When InAl4As4Sb (space group R3m) (-0.5% isotropic strain within the (0001) plane) is calculated with DFT-PBEsol, the direction-averaged hole mass mh (harmonic mean) is 0.223 m0, the elastic strain energy is 0.552 meV per atom and the mean biaxial stress (tension positive) is -0.690 GPa.
We ran rev-vdW-DF2 on YAlCl6 (space group C2) (biaxially strained by +2% in the (001) plane, cell otherwise fixed) (remark: doubtful) and found that its direction-averaged hole mass mh (harmonic mean) is 1.742 m0.
We ran TM on Sr3Ga2O6 (space group I4/mmm) and found that its direction-averaged hole mass mh (harmonic mean) is 1.121 m0.
When C16H12N8Se2 (space group P-1) is calculated with mBJ (remark: doubtful), the direction-averaged hole mass mh (harmonic mean) is 5.865 m0.